Simulation summary

polar o-phase (Pca21) Hf0.5Zr0.5O2(001) with RuAl(110) top and bottom contacts shorted together, 8 cation planes thick, ordered alloy, CsCl-type RuAl strained to fit the film, abrupt single-domain model, polarization counted from cubic fluorite, with 1 O removed for each outermost cation at its top interface, polarized away from the top interface, at the interface that the polarization points toward
functional: r2SCAN+rVV10
remark: not checked against measurements; the film reconstructed here
area-normalised count of contacts from film zirconium to electrode ruthenium: 7.6 per nm²
minimum distance between Zr in the film and Ru in the electrode: 2.48 Å
mean contact distance d(Zr_film–Ru_electrode): 3.05 Å
area-normalised count of contacts from film hafnium to electrode ruthenium: 6.3 per nm²
minimum distance between Hf in the film and Ru in the electrode: 2.60 Å
mean contact distance d(Hf_film–Ru_electrode): 2.98 Å